compound, space group, system, method, remark, result, experiment
Tb3PSe2, "Immm, no. 71", -, r2SCAN, -, contrast of the reflectance between polarisations at 555 nm 11 points, -
BiGaO2, "R-3m, no. 166", -, "r2SCAN, for the best-conducting or the mean polarisation", above a zero of ε1 at 5.46 eV that is too damped to count, energy of the lowest plasmon for the best-conducting or the mean polarisation 12.32 eV, -
gallium phosphide(100) slab, "P42/mnm, no. 136", -, r2SCAN, -, ionization energy 5.62 eV, "GaP (F-43m): ionisation energy 5.65 eV ((100) face, cleaned and annealed surface, UV photoemission)"
MgVO3, P-1, -, r2SCAN+U, -, largest atomic moment 0.75 μB; magnetisation 0.00 T; lead of parallel spins over the best other order -9 meV per magnetic atom, -
Sr3CaAl2Ir2SbAsO6, "P4mm, no. 99", -, r2SCAN, -, formation energy -2.38 eV/atom, -
hexagonal YGaO3, P63cm, -, DD-RSH-CAM with spin-orbit coupling, -, computed band gap 6.07 eV, -
Ba4Al6O13, I-43m, temperature: 300, "Boltzmann equation in PET-MAD, on a structure that the potential relaxed and DFT didn't", -, share of the lattice thermal conductivity that is tunnelling between modes at 300 K by the Boltzmann equation in a learned potential 36.67 %; share of the heat-carrying phonons' scattering that is by four-phonon collisions at 300 K by the Boltzmann equation in a learned potential 15.2 %; free path beyond which half of the heat is carried at 300 K by the Boltzmann equation in a learned potential 2.1 nm; lattice thermal conductivity along a at 300 K by the Boltzmann equation in a learned potential 1.49 W/(m K); lattice thermal conductivity along b at 300 K by the Boltzmann equation in a learned potential 1.49 W/(m K); lattice thermal conductivity along c at 300 K by the Boltzmann equation in a learned potential 1.49 W/(m K), -
Sn2AsS, "R-3m, no. 166", -, PBEsol, -, density 6.14 g/cm³; energy above competing phases 66 meV/atom; states at Fermi level 0.56 per eV per atom, -
Zn3GeP2Se2, "Pm, no. 6", -, r2SCAN+rVV10, -, shear modulus 39 GPa; Young's modulus 101 GPa, -
LiIn2S4, Fd-3m, start: r²SCAN, G0W0 from r2SCAN, -, quasiparticle weight Z at the Fermi level by G0W0 from r2SCAN 0.58; narrowing of the bands at the Fermi level by G0W0 from r2SCAN 1 %; occupied bandwidth by G0W0 from r2SCAN 5.65 eV, -
Zr6N5, "I4/mmm, no. 139", -, linear response in r2SCAN, -, electron-phonon coupling λ 1.21, -
BaIn4Se7, Pc, -, r2SCAN, -, net magnetic moment 0.00 μB/atom, -